Computed values

| formula | symmetry | case | functional | remark | smallest-magnitude principal value of the ²⁹Si hyperfine tensor [MHz] | ²⁹Si principal hyperfine coupling constant (intermediate in magnitude) [MHz] | ²⁹Si HF tensor principal value Aii (largest in magnitude) [MHz] |
|---|---|---|---|---|---|---|---|
| 4H-carborundum | - | Ru on the Si site (Ru_{Si}), 4H polytype, charge -1, spin 1/2, on the hexagonal site of Si, about Cs symmetry, nucleus: Si with 4 C at 1.86 to 1.90 Å, 3.09 Å from the atom with the most spin | hybrid DFT (HSE06) | the isotropic part lacks core polarization | -19.8 | -20.5 | -24.3 |
| hafnium(IV) silicate | I4₁/amd | complex of F on the O site and Y on the Hf site (F_{O}–Y_{Hf}), charge -1, spin 1/2, about Cs symmetry, nucleus: Si with 4 O at 1.64 to 1.68 Å, 2.89 Å from the atom with the most spin | hybrid DFT (HSE06) | this charge is never the stable one; the isotropic part lacks core polarization | -17.5 | -17.6 | -41.9 |
| diamond cubic elemental silicon | Fd3̄m | complex of Te on a lattice site and the O interstitial (Te_{Si}–Oᵢ), charge +1, spin 1/2, about Cs symmetry, nucleus: Si with 4 Si at 2.35 to 2.36 Å, 5.75 Å from the atom with the most spin, mean of 2 alike, the higher in isotropic coupling's size of 2 such | hybrid DFT (HSE06) | probably depends on the cell's size; the isotropic part lacks core polarization | -22.0 | -22.0 | -23.2 |